Simulation summary

Q: What does DFT (r2SCAN) give for Ce2N2Te [I4/mmm, No. 139]?
A: The E_form is -1.79 eV atom⁻¹.

Q: What does r2SCAN+rVV10 give for Al2BiTe4 [I4/m, No. 87]?
A: The magnetic moment is 0.00 μB per atom.